Simulation summary

In4N3Sb [R3m] by DFT-r2SCAN => calculated band-gap energy 0.00 eV